Computed values

[HSE] monoclinic Co₄NiCu₂ in C2/m (remark: doubtful): ΔE_mix vs. C2/m Co₅Cu₂ and C2/m Ni₅Cu₂ = -30.13 meV/atom
[r²SCAN+D3(BJ)] hexagonal ZrTa₂NbN₄ in P6̄m2, (112̄0)-oriented surface, 6.0 Å film: work function φ = 3.91 eV
[r²SCAN] monoclinic MnAu₂Ag₆ in C2/m: heat of formation = -0.07 eV per atom
[HSE] rhombohedral InGa₃AsSb₃ in R3m: D(E) averaged from about 0.2 eV below to about 0.2 eV above E_F = 0.032 states/eV per atom
[GGA-PBEsol] Au5Ag2Cu in C2/m, neutral Cu interstitial, 32-atom cell, from the pure elements: E_form = 1.97 eV
[LDA] tetragonal Sr₂Sc₂Bi₂S in I4/mmm, (100)-oriented surface, 4.9 Å film (remark: doubtful: it includes the strain energy of another functional's geometry): surface energy = 0.82 J m-2
[HSE] V3AgS6 in R-3, (11-20) surface, 5.5 Å film (remark: doubtful): calculated min. direct gap = 0.485 eV
[HSE] monoclinic Y₂Pt₆P in C2/m, neutral native P interstitial (Pᵢ), 36-atom cell, from the pure elements (remark: doubtful: it includes the strain energy of another functional's geometry): E_form = 1.33 eV